First-principles data

| formula | symmetry | functional | B0 [GPa] |
|---|---|---|---|
| CoCu2S4 | Imma | SevenNet-0 (machine-learned potential) | 100 |
| Hf2Se3S | P-3m1 | PBE+D3(BJ) | 37 |
| Sn4Se2TeS | C2/m | PET-OMat-S (machine-learned potential) | 46 |
| SnSi11 | Cm | PBEsol | 87 |
| Ga2TaNbO8 | I-42d | PBEsol | 182 |
| SnSi2Ge3 | Cmc2_1 | GFN1-xTB (tight binding) | 76 |
| ZnAgLi6 | R-3m | PET-OMat-S (machine-learned potential) | 24 |
| Zn2Hg2CdTe5 | Cm | PET-OMat-S (machine-learned potential) | 36 |
| ScGe2NbO8 | I-4m2 | PBEsol | 207 |
| Pt3Cs2S4 | Fmmm | PBEsol | 25 |
| Cu2Co | Fm-3m | MEAM (force field) | 104 |
| TiZrHf2N4 | P2/m | PET-OMat-S (machine-learned potential) | 244 |
| TiAlAs | Fdd2 | PET-OMat-S (machine-learned potential) | 109 |
| Ga2V3Nb3 | R32 | SevenNet-0 (machine-learned potential) | 186 |
| NiRuGe2 | Pmn2_1 | SevenNet-l3i5 (machine-learned potential) | 161 |
| SnGe3 | Fmm2 | GFN1-xTB (tight binding) | 65 |
| Cd3ZnO4 | Pm-3m | PBEsol | 152 |
| Al2Ga2InP2As3 | Pm | PET-OMAD-S (machine-learned potential) | 68 |
| Nb3TiC2N2 | P3m1 | PET-OMAD-S (machine-learned potential) | 263 |
| Sb2Ge2Se5 | P-3m1 | LDA | 52 |
| ThAsTe | P4/nmm | r2SCAN | 78 |
| Zr4PtPd3Si3Ge | Pm | PET-OMat-S (machine-learned potential) | 159 |
| SnGeS2Se2 | P2/m | PBE+D3(BJ) | 39 |
| Ga3In2As5 | C2 | PBEsol | 57 |